{"formula": "monoclinic HfO₂", "case": "Ca_Hf-Fᵢ, net spin 1 μB at charge -2 and 0 μB at charge -3, in a metastable form at charge -2", "xc": "DFT (r2SCAN)", "remark": "one charge is never the lowest (negative U); such energies were too low in their lab check", "vertical photoluminescence energy for electron capture at charge -2 [eV]": 1.83}
{"formula": "β-Ga₂O₃", "sg": "No. 12", "case": "Al_Ga-Va_O, on the O site with 3 Ga neighbours at a mean 1.91 Å and the Ga site with 6 O neighbours at a mean 2.00 Å, net spin 1 μB at charge +1 and 0 μB at charge 0, in a metastable form at charge 0", "xc": "hybrid DFT (HSE06)", "remark": "one charge is never the lowest (negative U); the pair isn't bound at some charges; such energies were too low in their lab check", "vertical photoluminescence energy for electron capture at charge +1 [eV]": 0.14, "vertical photoionization energy for electron emission from charge state 0 [eV]": 3.22}